First-principles data

Within DFT-r2SCAN, the (100) surface of Nb4VS4 in I4/m is found to have a surface energy of 0.87 J/m2.

Within DFT-r2SCAN, Cu12Sb3AsS16 in Amm2 is found to have a formation energy of -0.30 eV/atom.